Crystal  Case  Functional  Remark  Enthalpy at 298 K relative to the separated reactants [kJ/mol]
reactant complex (RC) for AlF₃ + HN(CH₃)₂ → Al(N(CH₃)₂)F₂ + HF (protolysis, gas phase)  singlet  ωB97M-V//ωB97X-D3(BJ)  not checked against measurements  -187.9
entrance-channel complex of the gas-phase Ru(CO)₃ + CH₃CH₂I → Ru(C₂H₅)I(CO)₃ oxidative addition  singlet  PW6B95-D3(BJ)//ωB97X-D3(BJ)  not checked against measurements  -113.7
reactant complex of the gas-phase reaction Hf(CH3O)(MeCp)2(CH3) + SiH3NHSiH3 → Hf(N(SiH3)2)(MeCp)2(CH3) + CH3OH  singlet; second reactant: a molecular model of an imide bridge; surface modeled: silicon nitride  ωB97M-V//ωB97X-D3(BJ)  not checked against measurements  -33.1
the product complex of the gas-phase ligand exchange NbCl5 + Al(N(CH3)2)3 → Nb(N(CH3)2)Cl4 + Al(N(CH3)2)2Cl  singlet  ωB97M-V//ωB97X-D3(BJ)  not checked against measurements  -161.9
prereaction complex for gas-phase formation of MoO(HCOO)Cl₃ and HCl from MoOCl₄ and HCOOH by protonolysis  singlet  PBE0-D3(BJ)//ωB97X-D3(BJ)  not checked against measurements  -58.6
the product complex of the gas-phase ligand exchange In(CH3)3 + SiH2I2 → In(CH3)2I + SiH2ICH3  singlet  PBE0-D3(BJ)//ωB97X-D3(BJ)  not checked against measurements  -149.9
reactant complex of the gas-phase reaction Si(CH3)3(N(CH3)2) + Si(OH)2(OSiH3)2 → Si(CH3)3(OSi(OH)(OSiH3)2) + HN(CH3)2  singlet; second reactant: a molecular model of a geminal silanol; surface modeled: silica  PBE0-D3(BJ)//ωB97X-D3(BJ)  not checked against measurements  -53.4
an intermediate of the gas-phase insertion SiHCl3 + SiH2 → SiH3SiCl3  singlet, with both the old and the new bonds  ωB97M-V//ωB97X-D3(BJ)  not checked against measurements  -69.0
entrance-channel complex of the gas-phase PtCl₂(CO)₂ + N₂H₄ → Pt(NH₂)₂Cl₂(CO)₂ oxidative addition  singlet  PBE0-D3(BJ)//ωB97X-D3(BJ)  not checked against measurements  -28.2
the reactant complex of the gas-phase oxidative addition CoCp(CO) + SiH2Cl2 → CoH(SiHCl2)Cp(CO)  triplet  r2SCAN-D4//ωB97X-D3(BJ)  not checked against measurements  -12.1
entrance-channel complex of the gas-phase RhCl₃ + HI → RhHCl₃I oxidative addition  singlet  ωB97M-V//ωB97X-D3(BJ)  not checked against measurements; a ground state's spin is unsure  -53.5
an intermediate of the gas-phase ligand exchange WOCl4 + Al(N(CH3)2)3 → WO(N(CH3)2)Cl3 + Al(N(CH3)2)2Cl  singlet, with both the old and the new bonds  PW6B95-D3(BJ)//ωB97X-D3(BJ) (ωB97X-V for some structures)  not checked against measurements  -148.3
product complex of the gas-phase protolysis Ir(acac)3 + HCl → Ir(acac)2Cl + Hacac  singlet; Hacac: acetylacetone (enol), acac: acetylacetonate  PW6B95-D3(BJ)//ωB97X-D3(BJ)  not checked against measurements  -29.5
MoO(CH₃)F₃···Al(CH₃)₂F product complex formed by gas-phase ligand exchange between MoOF₄ and Al(CH₃)₃  singlet  PW6B95-D3(BJ)//ωB97X-D3(BJ) (ωB97X-V for some structures)  not checked against measurements  -193.4
the reactant complex of the gas-phase reaction Hf(CH3)2Cp2 + HOSiH2OSiH2OH → Hf(OSiH2OSiH2OH)(CH3)2Cp + CpH  singlet; second reactant: a molecular model of a pair of neighbouring silanols; surface modeled: silica  r2SCAN-D4//ωB97X-D3(BJ)  not checked against measurements  -27.8
reactant complex of the gas-phase oxidative addition Ru(cymene) + NH3 → RuH(cymene)(NH2)  triplet; cymene: p-cymene  ωB97M-V//ωB97X-D3(BJ) (ωB97X-V for some structures)  not checked against measurements  -92.7